Simulation summary

VCdO$_3$ (space group P4mm) by MACE-MPA-0 (machine-learned potential) → lowest zone-centre optic mode frequency (negative when imaginary) 70.46 cm-1
Al$_5$CuNi$_4$ (space group P4/m) by SevenNet-0 (machine-learned potential) → lowest zone-centre optic mode frequency (negative when imaginary) 70.59 cm-1
ordered Sr$_{0.5}$Ca$_{0.5}$F$_2$ (space group R$\bar{3}$m), (0001)-plane biaxial strain: -1.5% by DFT-PBEsol → lowest zone-centre optic mode frequency (negative when imaginary) 117.4 cm-1
CuMgP (space group Pnma), (100)-plane biaxial strain: +1% by DFT-PBEsol → lowest zone-centre optic mode frequency (negative when imaginary) 65.74 cm-1
zincblende AlP (space group F$\bar{4}$3m), +1.12% [110]/[001] shear strain by DFT (LDA) → lowest zone-centre optic mode frequency (negative when imaginary) 439.0 cm-1
AlN (space group Fm-3m), +1% uniaxial strain along [111] by PBEsol+D3 → lowest zone-centre optic mode frequency (negative when imaginary) 476.0 cm-1
rhombohedral Sb (space group R-3m), -2.25% uniaxial strain along [1-100] by DFT-r2SCAN → lowest zone-centre optic mode frequency (negative when imaginary) 105.6 cm-1
TaRuBa$_2$O$_6$ (space group Fm$\bar{3}$m) by DFT-PBEsol → lowest zone-centre optic mode frequency (negative when imaginary) 124.0 cm-1
ordered In$_2$S$_{1.5}$Se$_{1.5}$ (space group R32), -3.6% (10$\bar{1}$0) biaxial strain, out-of-plane dimension fixed by PET-MAD-S 1.6 (machine-learned potential) → lowest zone-centre optic mode frequency (negative when imaginary) 52.42 cm-1
ZrCaB$_4$C$_4$ (space group P4/m) by MACE-MPA-0 (machine-learned potential) → lowest zone-centre optic mode frequency (negative when imaginary) 127.2 cm-1
TiMnO$_4$ (space group Cmmm) by MACE-MPA-0 (machine-learned potential) (remark: not the ground state) → lowest zone-centre optic mode frequency (negative when imaginary) 46.44 cm-1
WN (space group P6$_3$mc), (0001)-plane biaxial strain: -2.4% by DFT-PBE → lowest zone-centre optic mode frequency (negative when imaginary) 76.83 cm-1
ordered Ga$_{0.5}$Al$_{0.5}$P (space group R3m), +1.2% [0001]/[1$\bar{1}$00] shear strain by GFN1-xTB (tight binding) → lowest zone-centre optic mode frequency (negative when imaginary) 65.98 cm-1
Ir$_2$Ca (space group Fd$\bar{3}$m), fixed SrIr$_2$ cell by DFT-r2SCAN → lowest zone-centre optic mode frequency (negative when imaginary) -34.70 cm-1
Li$_2$SbNbO$_6$ (space group R$\bar{3}$) by PET-OMAD-S (machine-learned potential) → lowest zone-centre optic mode frequency (negative when imaginary) 101.0 cm-1
rocksalt AgCl, (110)-plane biaxial strain: -1.5% by DFT-PBEsol → lowest zone-centre optic mode frequency (negative when imaginary) 103.8 cm-1, mean electronic dielectric constant ε$_∞$ 5.495, orientationally averaged refractive index in the long-wavelength limit 2.344; vs lab value: unstrained AgCl (Fm-3m): refractive index 2.07 (printed as n_e); unstrained AgCl (NaCl type, Fm-3m): electronic permittivity 4.01
InN, (0001)-plane biaxial strain: +3% by PW91 → lowest zone-centre optic mode frequency (negative when imaginary) 87.91 cm-1
ordered Zr$_{0.5}$Ti$_{0.5}$O$_2$ (space group Cmmm), +4.5% [100]/[010] shear strain by PET-OMAD-S (machine-learned potential) → lowest zone-centre optic mode frequency (negative when imaginary) -178.5 cm-1
CoNiAl2 (space group P4/mmm), at 8 GPa by MACE-MPA-0 (machine-learned potential) → lowest zone-centre optic mode frequency (negative when imaginary) 180.3 cm-1
Zn$_2$CuMg$_3$O$_6$ (space group Cm) by MACE-MPA-0 (machine-learned potential) → lowest zone-centre optic mode frequency (negative when imaginary) 79.03 cm-1
In$_2$CaSi$_2$O$_8$ (space group P$\bar{3}$c1) by MACE-MPA-0 (machine-learned potential) → lowest zone-centre optic mode frequency (negative when imaginary) 20.67 cm-1
chalcopyrite GaCuSe$_2$, at 4 GPa by DFT-PBEsol → lowest zone-centre optic mode frequency (negative when imaginary) 54.51 cm-1
Au$_2$Ti (space group I4/mmm), (001)-plane biaxial strain: -0.8% by DFT-PBEsol → lowest zone-centre optic mode frequency (negative when imaginary) 123.0 cm-1
TaLuO$_4$ (space group P2$_1$) by PW91 → lowest zone-centre optic mode frequency (negative when imaginary) 107.3 cm-1